[r2SCAN] Ti6PdAu in Pm-3: computed E_gap = 0.00 eV